RPBE//rev-vdW-DF2 gives the adsorbed TaI2 species on the N-terminated (10-11) facet of ε-phase TaN (remark: the same calculation in rev-vdW-DF2 missed its lab check; some starts fell apart, so it may be short-lived) a reaction energy of formation from solid tantalum, gaseous HI and gaseous H2 of -2.73 eV.